DFT results

As measured, unstrained Mg3P2 (Ia-3) has a band gap of 1.6 eV (approximate value). Within HSE06, monoclinic Mg₃P₂ (magnesium phosphide) [C2/m] (-0.8% biaxial strain in the (001) plane) is found to have a theoretical Eg (direct) of 2.610 eV, a strain energy Es of 1.080 meV atom⁻¹ and a mean in-plane stress σ∥ (positive = tensile) of -1.108 GPa.
monoclinic ScBiO₃ [Cc] (+0.75% uniaxial strain along [001]) was studied in MS0, where its theoretical Eg (direct) equals 3.002 eV.